When Ni6 Sn1 Zn1 in P-6m2, hexagonal is calculated with DFT-r2SCAN, the modulus of elasticity in shear is 75.0 GPa, the Young's modulus E is 198 GPa, the Poisson's ratio is 0.32, the theoretical density is 9.38 g/cc, the bulk modulus B is 184 GPa and the universal anisotropy index (5G_V/GR + KV/KR − 6) is 0.19.

We ran r2SCAN+rVV10 on In4 Ir1 S2 in C2/m, monoclinic and found that its C11 is 53.4 GPa, its C12 is 23.8 GPa, its C13 is 35.6 GPa, its C22 is 70.2 GPa, its C23 is 35.7 GPa and its C33 is 154 GPa.

When Cu1 O9 S3 in Cc, monoclinic is calculated with DFT-r2SCAN, the energy above hull (E_hull) is 29 meV/atom, the cohesive energy per atom is 4.09 eV per atom and the theoretical density is 2.85 g/cc.

When Cu1 Mo2 Ni6 in P4_2/mnm, tetragonal is calculated with DFT-r2SCAN, the lightness (L*) is 84, the a* value is -1, the b* (CIELAB color) is -2 and the chroma C* is 2.

We ran DFT-r2SCAN on Al7 Ga12 Zn1 in R-3, rhombohedral and found that its NN Ga–Al separation is 2.62 Å and its NN Zn–Al separation is 2.79 Å.

We ran r2SCAN+U on Ba3 Fe2 Np1 O9 in P-3m1, trigonal and found that its E_f is -2.76 eV per atom.

We ran DFT-HSE06 on Ba1 Cr1 F5 in P2_12_12_1, orthorhombic and found that its size of the largest magnetic moment inside any chromium atomic sphere is 2.40 μ_B.

When As2 La4 Se1 Te1 in P2/m, monoclinic is calculated with r2SCAN+rVV10, the Vzz at the Te nucleus is -1.18 ×10²¹ V/m², the EFG asymmetry parameter η at the Te site is 0.74, the Vzz at the Se nucleus is 0.50 ×10²¹ V/m² and the EFG asymmetry parameter η at the Se site is 0.46.